Computed values

Within PBE+D3(BJ), TaMoP2Cl2 (P-6m2) is found to have an E_form of -0.44 eV/atom.